First-principles data

compound, space group, functional, remark, energy of formation [eV per atom]
BNbO4, I-4, SCAN, -, -2.72
Li2AgSbS4, I-42m, MACE-MPA-0 (machine-learned potential), -, -0.62
indium gallium phosphide (InGa2P3), Pmm2, revTPSS, doubtful: it includes the strain energy of another functional's geometry, -0.28
GePb3C3Sn, Cm, PBEsol+D3(BJ), doubtful: it includes the strain energy of another functional's geometry, 1.13
Fe-Pt-Cd compound FePt2Cd, P4/mmm, SOGGA, -, -0.25
BaZnF5, C2/c, DFT-PBEsol, -, -2.61
Ba2AuSb, Fm-3m, RPA@r2SCAN, -, -1.08
sodium lithium titanium fluoride (NaLiTiF6), P312, PET-MAD-S 1.6 (machine-learned potential), -, -3.49